r²SCAN+rVV10 predicts that the reaction SiH3CH3(g) → SiH2CH3* + H* (dissociative adsorption) at two neighbouring rebonded atoms at a step's foot (bare Ge and bare Ge) on otherwise H-covered Si(001)-2×1 with rebonded SB steps (4.73 nm² cell) has a bond distance of the new Si-Ge bond in the product state of 2.37 angstrom and a bond distance of the new H-Ge bond in the product state of 1.54 angstrom.
r²SCAN+rVV10 predicts that the reaction Ge-H* + SiH2Cl2 → Ge-SiH2Cl* + HCl on Ge(100)-(2×1) with two H per dimer, one on each dimer atom (A = 1.28 nm² per cell) has a product-state length of the newly formed Si–Ge bond of 2.37 angstrom.